Simulation summary

Q: What does BLYP give for CaAuIn (space group Pnma, #62)?
A: The electronic DOS in a window of about ±0.4 eV centered on the Fermi energy is 0.478 states/eV per atom.

Q: What does DFT (r2SCAN) give for a substitutional Zr impurity at the Ti site (ZrTi) (next to 12 Co and 4 Ti) in Ti3NbCo8 (space group Cm, #8) (substituted fraction x = 1/9)?
A: The ΔE_sub is 0.02 eV.

Task: estimate the MS-B86bl result for TaMo2ReSe8 (space group Pmm2, #25).
Answer: electronic DOS in a window of about ±0.4 eV centered on the Fermi energy 0.413 states/eV per atom, spin polarization near EF 1.06 % and largest local spin magnetic moment μ_spin 0.077 μB

Task: estimate the PBEsol+SOC result for TiNb2V (space group F-43m, #216).
Answer: electronic DOS in a window of about ±0.2 eV centered on the Fermi energy 1.953 states/eV per atom

Task: estimate the DFT (r2SCAN) result for a (110) film of ZrTiCu (about 9 Å thick, with Au for the outermost Cu).
Answer: calculated Eg 0.00 eV

Q: What does hybrid DFT (HSE06) give for a (100)-oriented surface of Rh5Ge2Si (space group Pbam, #55) (t_film = 10.7 Å)?
A: The calculated Eg is 0.00 eV.

Q: What does WC give for the (001) surface of CoGeTe (space group Pbca) (5.5 Å film) (remark: doubtful: it includes the strain energy of another functional's geometry)?
A: The surface energy per unit area is 1.07 J/m².

Q: What does DFT-PBEsol give for a neutral vacancy on the Si sublattice (VSi) (site 1 of 2) in NbWSi2C4 (space group P3m1, #156) (supercell of 32 atoms)?
A: The electronic DOS in a window of about ±0.4 eV centered on the Fermi energy is 0.412 states/eV per atom.